Simulation summary

Formula; System; Functional; Remark; Result
hydroxylated m-HfO2(-111) (2.3 terminal OH/nm², 2.3 bridging OH/nm²); reaction Ru(tmm)(CO)3 → Ru(tmm)(CO)2* + CO (Ru(tmm)(CO)3 = tricarbonyl(trimethylenemethane)ruthenium), 1.31 nm² surface unit cell; r²SCAN+rVV10; -; "Bader charge of the reacting O atom at the transition state -1.32 e; Bader charge of the reacting Ru atom at the transition state 0.88 e; Bader charge of the reacting C atom at the transition state 1.04 e"
bare TiN(100); "reaction Ru(EtCp)(NC4H4) → C11H12NRu* + H* (by C-H scission, on the surface's metal atoms; Ru(EtCp)(NC4H4) = (ethylcyclopentadienyl)(pyrrolyl)ruthenium) at a full inhibitor layer of bis(dimethylamino)dimethylsilane (bound by SiMe2(NMe2)2 → SiC4H12N* + C2H6N*; 1.1 per nm²), less one molecule per cell,, 1.78 nm² cell, gas at 10 Pa"; transition-state theory on optB88-vdW//r²SCAN+rVV10; "not checked against measurements; its electronic state is in doubt; with estimated vibrations"; log10 of the reverse rate constant in s⁻¹ (250 °C) -2.0